Simulation summary

At the r²SCAN+rVV10 level, Cu_5 supported on α-cristobalite SiO2(101) with Si-CH3 groups at a coverage of 4.9 nm⁻² (putative global minimum, unreacted with the surface) (remark: this method missed its lab check) shows a binding energy per atom relative to isolated adatoms (positive = bound) of 1.63 eV, an E_(N−1) + E_1 − E_N (adsorbed clusters and isolated adatom) of 1.94 eV, an E_f/atom, referenced to the bulk metal of 2.02 eV, an average binding energy per atom of the supported cluster, free-atom reference (positive = bound) of 2.12 eV and a binding energy relative to separate adsorbed clusters of 3 and 2 atoms (positive if bound) of 2.08 eV.
According to r²SCAN+rVV10, 4-atom Ti cluster on a free-standing MoS2 monolayer with 1/16 of the top-layer S atoms removed (putative global minimum, unreacted with the surface) (remark: this method missed its lab check; each separated part has a vacancy of its own; rests on an intact structure that is metastable against reacting with the surface; the flat form isn't level) has a binding energy per atom relative to isolated adatoms (positive = bound) of -1.27 eV and a binding energy relative to separate adsorbed clusters of 2 and 2 atoms (positive if bound) of -0.77 eV.
At the RPBE level, Sn 4-atom cluster supported on TiN(111) with a complete NH layer occupying the next layer of N sites (putative global minimum, unreacted with the surface) (remark: the same calculation in r2SCAN+rVV10 missed its lab check; a lower flat form between the capping groups may have been missed; an idealized termination) shows a binding energy per atom relative to isolated adatoms (positive = bound) of 0.43 eV, an E_(N−1) + E_1 − E_N (adsorbed clusters and isolated adatom) of 1.41 eV, an average binding energy per atom of the supported cluster, free-atom reference (positive = bound) of 2.14 eV and a binding energy relative to separate adsorbed clusters of 2 and 2 atoms (positive if bound) of 2.75 eV.
At the r²SCAN+rVV10 level, 4-atom Sb cluster on the Ru(0001) surface (putative global minimum, unreacted with the surface) (remark: this method missed its lab check; a larger cell may hold a lower, longer shape) shows a binding energy per atom relative to isolated adatoms (positive = bound) of 0.02 eV, an E_(N−1) + E_1 − E_N (adsorbed clusters and isolated adatom) of -0.05 eV, an average binding energy per atom of the supported cluster, free-atom reference (positive = bound) of 4.73 eV and a binding energy relative to separate adsorbed clusters of 2 and 2 atoms (positive if bound) of -0.01 eV.
According to RPBE, 3-atom Au cluster on the Co(0001) surface (putative global minimum, unreacted with the surface) (remark: the same calculation in r2SCAN+rVV10 missed its lab check) has a binding energy per atom relative to isolated adatoms (positive = bound) of 0.03 eV, an E_(N−1) + E_1 − E_N (adsorbed clusters and isolated adatom) of 0.09 eV, an E_f/atom, referenced to the bulk metal of -0.16 eV and an average binding energy per atom of the supported cluster, free-atom reference (positive = bound) of 2.62 eV.
According to rev-vdW-DF2, a 3-atom Sn cluster on the bare α-Al2O3(0001) surface (putative global minimum, unreacted with the surface) (remark: the same calculation in r2SCAN+rVV10 missed its lab check) has a binding energy per atom relative to isolated adatoms (positive = bound) of 0.87 eV and an E_(N−1) + E_1 − E_N (adsorbed clusters and isolated adatom) of 1.64 eV.
At the r²SCAN+rVV10 level, 3-atom Al cluster on the Ti(0001) surface (putative global minimum, unreacted with the surface) (remark: this method missed its lab check; the slab's magnetism may be an artefact) shows a binding energy per atom relative to isolated adatoms (positive = bound) of 0.27 eV, an E_(N−1) + E_1 − E_N (adsorbed clusters and isolated adatom) of 0.47 eV, an E_f/atom, referenced to the bulk metal of -0.19 eV and an average binding energy per atom of the supported cluster, free-atom reference (positive = bound) of 3.93 eV.
At the rev-vdW-DF2 level, a 4-atom Mo cluster on hydroxylated monoclinic HfO2(-111), with 2.3 terminal OH and 2.3 bridging OH per nm² (putative global minimum, unreacted with the surface) (remark: the same calculation in r2SCAN+rVV10 missed its lab check; rests on an intact structure that is metastable against reacting with the surface) shows a binding energy per atom relative to isolated adatoms (positive = bound) of 2.27 eV, an E_f/atom, referenced to the bulk metal of 2.67 eV, an average binding energy per atom of the supported cluster, free-atom reference (positive = bound) of 4.09 eV and a binding energy relative to separate adsorbed clusters of 2 and 2 atoms (positive if bound) of 2.83 eV.